DFT results

formula & symmetry & case & method & remark & net spin moment [μB/atom] \\
\hline
Co2Pd3Ni (11-20) & P3m1 & d_slab = 5.3 Å & PBEsol & - & 0.89 \\
W2IrRh & - & thin film exposing the (110) face, ~8 Å thick, outermost Rh replaced by Co & HSEsol & - & 0.10 \\
Co2Pd2Ni & I4mm & - & HSEsol & - & 1.09 \\
CoFCl & P21/m & sheet, 1 layer & mTASK & - & 1.00 \\
MnCo4 & I4/m & - & r²SCAN+rVV10 & - & 2.13 \\
Ba2TiMnSe6 & - & thin film exposing the (10-10) face, ~12 Å thick, outermost Se replaced by S & HSE06 & - & 0.30 \\
Pu2Pt (001) & Pnma & d_slab = 9.2 Å & HSE06 & - & 3.86 \\
Co4Ga3Ge (110) & P4/mmm & d_slab = 8.0 Å & LDA & - & 0.00 \\
Ca2CoCuO4 & Cmmm & - & WC & - & 0.29 \\
Ni3In & Pm-3m & - & HSE06 & - & 0.36 \\
V2GeO6 (100) & C2/m & d_slab = 13.8 Å & r2SCAN & - & 0.22 \\
W2TiVO8 (100) & Imm2 & d_slab = 10.1 Å & HSE06 & - & 0.03 \\
HfZrIrCo & F-43m & - & HSE12s & not the ground state & 0.45 \\
Li3OsO4 & C2/m & (010) surface, 4.3 Å film & r²SCAN+D3(BJ) & not the ground state & 0.21 \\
WRh2Co & - & thin film exposing the (100) face, ~8 Å slab cut parallel to {0001} of the hexagonal parent structure, with Mo occupying the outermost Co sites & HISS & - & 0.30 \\
Pd2Ni & C2/m & - & PBEsol & - & 0.48 \\